Simulation summary

r2SCAN+rVV10//rev-vdW-DF2 predicts that PH3 adsorbed on the Al/Ru termination of RuAl(110) (remark: the same calculation in rev-vdW-DF2 missed its lab check on binding energies; some starts fell apart, so it may be short-lived; the slab's lower magnetic state isn't used) has a harmonic Gibbs free energy of adsorption at 10 Pa and 200 °C of -0.75 eV, a harmonic Gibbs free energy of adsorption at 10 Pa and 300 °C of -0.53 eV and a harmonic Gibbs free energy of adsorption at 10 Pa and 400 °C of -0.32 eV.
r2SCAN predicts that cleavage along the (10-11) plane of rhombohedral LiNbO3 (space group R3c) (LiNbO3-type structure, a corrugated cut whose sides interlock by 0.60 Å, with O outermost on both sides) (remark: may depend on the slab's thickness; this cut was chosen for its relaxed work, and a flat one may break fewer bonds) has an unrelaxed cleavage energy at full separation of 4.660 J/m2.